First-principles data

At the GGA-PBEsol level, La4CoBiSb (space group Amm2) (-1.5% uniaxial strain along [100]) shows a density of states within about 0.2 eV of the Fermi level of 0.750 states/eV per atom, an energy relative to the unstrained cell of 1.959 meV/atom and a uniaxial stress, positive in tension of -1.516 GPa.
At the rev-vdW-DF2 level, CS2 (space group R-3c) shows a mean electron mass of 1.97 electron masses.
At the MS2 level, Nb5Mo (space group P4/mmm) shows a density of states within about 0.2 eV of the Fermi level of 1.189 states/eV per atom.
At the TASK level, Ti2TaNbNi2Al10 (space group I4/mmm) shows a net moment of 0.3 μB per atom.
According to HSE, La4WAs2Te (space group P2/m) (remark: doubtful: the run may have ended in a false, metastable or unconverged electronic or spin state) has a lowest optical phonon at the zone centre (negative if imaginary) of -191.1 cm⁻¹.
At the GGA-PBEsol level, AgCuIn2S4 (space group I-42m) shows a volume of 22 Å³ per atom.
At the GGA-PBEsol level, Tl2CrF6 (space group P-3m1) shows a volume of 15 Å³ per atom.
According to r²SCAN, D019 Ti3In (space group P63/mmc) (+1% biaxial strain in the (0001) plane) has a density of states within about 0.2 eV of the Fermi level of 0.866 states/eV per atom, an energy relative to the unstrained cell of 2.050 meV/atom and a mean in-plane stress, positive in tension of 2.243 GPa.
According to DFT-LDA, AgCN (space group R3m) (+0.5% biaxial strain in the (11-20) plane) (remark: doubtful: it relaxed to a cell whose proportions differ from the given one's by over 8%) has a hole mass (harmonic mean over directions) of 1.175 m_e, an energy relative to the unstrained cell of 0.630 meV/atom and a mean in-plane stress, positive in tension of 1.359 GPa.
At the rev-vdW-DF2 level, Pt3TeS3Se2 (space group P3m1) (-3% biaxial strain in the (0001) plane) shows a volume of 20 Å³ per atom.
At the PET-MAD-S 1.6 (machine-learned potential) level, MgZr2Mo (space group P4/mmm) shows a volume of 21 Å³ per atom.
At the PET-OMat-S (machine-learned potential) level, Ti2Nb3Cu5 (space group P4/mmm) (remark: without LO-TO splitting) shows a top optical phonon of 225 cm⁻¹.
At the GFN1-xTB (tight binding) level, GaAl3P4 (space group Pmm2) (-1.5% biaxial strain in the (100) plane) shows a volume of 21 Å³ per atom.
According to AM05+U, ZnMoF6 (space group R-3) has a largest spin moment on one atom of 1.719 μB.
At the GGA-PBEsol level, AgLiIn2Te4 (space group Fmm2) shows a density of 5.482 g/cm³ and a mean distance to the nearest neighbour of 2.731 Å.
According to DFT-LDA, Ca2MnI6 (space group P-31m) has a net moment of 0.6 μB per atom.